NH2- and NH-covered beta-phase Si3N4(0001) (6.0 and 6.0 per nm², respectively), C atom (in a molecule with no bond to the surface; bonded to 2 H, N and C) of intact adsorbed (3-aminopropyl)triethoxysilane, coverage = 0.67/nm2 / r2SCAN ΔSCF on r2SCAN+rVV10 geometries (remark: not checked against measurements) / core-level C 1s binding-energy shift (relative to C bonded to 2 H, N and C in gaseous APTES): -0.97 eV / initial-state part of the C 1s shift (relative to C bonded to 2 H, N and C in gaseous APTES): -0.07 eV / final-state (screening) part of the C 1s shift (relative to C bonded to 2 H, N and C in gaseous APTES): -0.90 eV
germanium-I, defect pair of substitutional P and substitutional P, at the measured lattice, charge 0, D3d symmetry, atom: the other of the defect's two P, with 3 Ge and 1 P as neighbours / DFT-r2SCAN (remark: a nearby empty level may soften the modes too much; the cell may be too small; may depend on the cell's size and k-points) / single-atom (Einstein) wavenumber (stiffest axis, with all other atoms held): 317 cm-1 / single-atom (Einstein) wavenumber (middle axis, with all other atoms held): 317 cm-1 / single-atom (Einstein) wavenumber (softest axis, with all other atoms held): 156 cm-1
monoclinic ZrO2 in P21/c, Ga on Zr's site, charge +1, spin 1, about C1 symmetry, nucleus: O with 3 Zr at 2.03 to 2.18 Å, 2.89 Å from the atom with the most spin / r2SCAN on HSE06 geometries (remark: a lower, rearranged state exists; in a test radical the isotropic part was over 25% off the all-electron value) / isotropic ¹⁷O hyperfine coupling a: -3.13 MHz / axial ¹⁷O hyperfine coupling b (A∥ = a + 2b): -3.08 MHz
WSi2 in I4/mmm, Ir migration by the vacancy mechanism, on W's site, paired with a vacancy of W / DFT-r2SCAN (remark: not checked against measurements; an upper bound; activation energies built on it missed their lab check) / migration barrier (within the (001) plane): 6.74 eV / upper bound on the migration barrier (in all three dimensions): 9.02 eV / top of the highest hop in which the guest moves (above the lowest guest-vacancy pair): 4.25 eV
Zr in P63/mmc, Zr vacancy at the prismatic ⟨a⟩ edge dislocation, Burgers vector 1/3⟨11-20⟩, line along [0001], glide plane (1-100), one defect per 10.2 Å of line / r2SCAN on PBEsol geometries (remark: this method missed its lab check in other metals) / binding energy to the dislocation (positive if they attract): 1.96 eV
amorphous Ga-Zn oxide (Ga:Zn = 1:5), O atom (bonded to 4 Zn; 3.44 Å from the defect) at an O vacancy holding two H (charge +2; as one H on metal and a hydroxyl; the missing O was bonded to 4 Zn; nearest metals Zn at 1.9 Å, Zn at 2.0 Å, Zn at 2.4 Å, Zn at 2.7 Å and Zn at 3.5 Å) / DFT-r2SCAN (remark: such values missed their lab check; a learned potential made the glass) / quadrupole coupling C_Q of ¹⁷O: -2.56 MHz / field-gradient asymmetry η: 0.39
otherwise H-covered Si(110), band of the Si-H stretch of SiH bonded to Ge and two Si (one mode per cell) at the reacting site after the step GeH4(g) → GeH3* + H* (at two bonded surface atoms (bare Ge and bare Ge)), 1.3 nm² cell / DFT-PBEsol (remark: the product may have lower forms) / harmonic wavenumber: 2083 cm-1
MoSSe bilayer (SMoSe/SeMoS from the bottom) with AbA AbA registry, in-plane lattice strained +4% along both axes, site letters run upward, cations lowercase and anions uppercase / HSE06-D3(BJ) on r2SCAN+rVV10 geometries (remark: not checked against measurements; sensitive to the layer spacing, which this method didn't relax) / energy relative to AbA BcB stacking: 136.56 meV per unit cell
bixbyite yttrium(III) oxide, defect pair of Hf on the Y site and F on the O site, charge -1, spin 1/2, on the Y site with 6 O at a mean 2.28 Å, about C1 symmetry, nucleus: Y with 6 O at 2.24 to 2.39 Å, 3.77 Å from the atom with the most spin / DD-PBE0 on HSE06 geometries / net spin on the atom (in its Voronoi cell): 0.146 electrons
hydrogen transfer from cyclo[C(CH2)CCCHCH]* to the Al-terminated D0_23-ZrAl3(110) surface, giving cyclo[C(CH)CCCHCH]* + H* / rev-vdW-DF2 (remark: this method missed its lab check) / activation barrier from the adsorbed reactant: 1.34 eV
bare CoSi2(111), ending in a Si-Co-Si trilayer, ordered monolayer of the carboxylic acid C11H5F17O2 (R-COOH → RCOO* + ½ H2, R = 1H,1H,2H,2H-perfluorodecyl), coverage 2.34 molecules nm⁻², 2 per surface cell / rev-vdW-DF2 (remark: this kind of calculation missed its lab check; such tilts were far too large) / mean tilt of the tails from the surface normal: 57.5 degrees
transfer of one chlorine atom from RhCl(CO)2* to the surface, leaving Rh(CO)2*, on RhAl(110) (Al/Rh-terminated, 5.9 preadsorbed CH3/nm²), simulation cell of 1.01 nm² in the surface plane / harmonic transition-state theory on rev-vdW-DF2 (remark: this method missed its lab check on clean surfaces' barriers; any barrier to entering the layer is left out; no saddle, as the path falls straight to the products; may be too fast, as any rise to the separated fragments isn't counted) / log10 of the reaction probability per collision from the gas (300 °C, if the layer doesn't block it): 0.0
bilayer of H-WSTe (Te-W-S from the bottom) on H-WSTe (S-W-Te from the bottom) in AbA CbC stacking, stacking notation starts at the bottom, capitals mark anions / HSE06 on r2SCAN+rVV10 geometries (remark: not checked against measurements) / theoretical band gap: 1.59 eV
wurtzite GaN in P63mc, P on N's site next to interstitial F, net spin 0 μB at charge +3 and 1 μB at charge +2, in a metastable form at charge +2 / HISS (remark: it has rearranged away from the named sites; one charge is never the lowest (negative U); this method missed its lab check) / transition level above valence band (+3/+2): 2.85 eV / transition level below conduction band (+3/+2): 1.21 eV
reaction Ti(CH3NCH2)(N(CH3)2)2(Cp)* → Ti(N(CH3)2)2(Cp)* + CH3NCH2* on Si/Ti-terminated C54-TiSi2(131) (axes a < b < c) / optB88-vdW//rev-vdW-DF2 (remark: the same calculation in rev-vdW-DF2 missed its lab check; a bond is so stretched that an adsorbate may be little more than its pieces; the barrier may be too low, as DFT didn't follow the whole path; an earlier saddle may be higher) / activation barrier from the adsorbed reactant: 0.35 eV
IGZO in P2/m, monoclinic, defect pair of a Ga vacancy and Hf on the In site, ordered cations, on the In site with 6 O neighbours (mean 2.19 Å), spin 0 μB at q = +2 and 1 μB at q = +1, metastable configuration at q = +2 and +1 / HISS + one-dimensional multiphonon theory with HSE06 coupling (remark: the same atoms are lower as another defect; the spin is unsure; may be a broken-symmetry spin state; an unsure charge correction; from an extrapolated curve; such values missed their lab check badly, and real capture can be far faster) / direct multiphonon capture cross-section at 300 K (hole capture at charge +1): 3e-18 cm²